DFT results

Cd3HgAs8 (C222) was studied in r²SCAN, where its enthalpy of mixing ΔH$_{mix}$ from the I4122 end members CdAs$_2$ and HgAs$_2$ equals 3.332 meV/atom.